{"formula": "Cs5HI4", "sg": "I4, tetragonal", "xc": "r2SCAN+rVV10", "energy separation ΔE to the next valence band [eV]": 1.20}
{"formula": "C14H7ClN4O5", "sg": "P-1, triclinic", "xc": "r2SCAN+rVV10", "energy separation ΔE to the next valence band [eV]": 0.06}